First-principles data

Within PBE, SiC3 (C2) is found to have an alloy formation energy referenced to the P43212 phases of silicon and carbon of 187 meV per atom.